First-principles data

Formula, Space group, System, Functional, Result
SeOCl2, P21/m, at 0.5 GPa, HSEsol, calculated electronic band gap 3.82 eV
ZnCo, P4/mmm, -, optB88-vdW, calculated electronic band gap 0.00 eV
RbCuSe, P63/mmc, -, PET-MAD-S 1.6 (machine-learned potential), minimum optical phonon frequency ω_min at the Γ point (imaginary modes negative) 49.37 cm-1
Ni9Fe2Ge, P4/mmm, -, r²SCAN, density of states N(E) averaged over approximately EF ± 0.4 eV 0.577 states/eV per atom; spin polarization near EF -48.82 %; arithmetic mean of the Voigt and Reuss shear moduli 104.2 GPa; Hill-averaged Young's modulus 268.6 GPa; stiffness matrix element C11 305.0 GPa; stiffness matrix element C12 168.8 GPa
NbCdZnN3, Cm, -, r²SCAN, reciprocal of the direction-averaged inverse hole effective mass 1.667 mₑ; median energy of optical transitions 5.733 eV
In2Ni12VTa, I4/mmm, -, r²SCAN, density of states N(E) averaged over approximately EF ± 0.4 eV 0.543 states/eV per atom
BiNdLaO2, P4/mmm, -, HSE06, calculated electronic band gap 0.00 eV
Ag3Ba2Se2P2, I4/mmm, -, vdW-DF3-opt2, density of states N(E) averaged over approximately EF ± 0.2 eV 0.235 states/eV per atom
ordered InGaS0.5Te2.5, Cm, -, r²SCAN, average volume per atom 33.0 Å³ per atom
CO2, Pbcn, P = 0.5 GPa, HSE06+D3, calculated electronic band gap 8.38 eV
Pd7Ge, Fm-3m, -, N12-SX, calculated electronic band gap 0.00 eV
CsCdCoH6, P312, at 6 GPa, PBEsol, me* 0.88 mₑ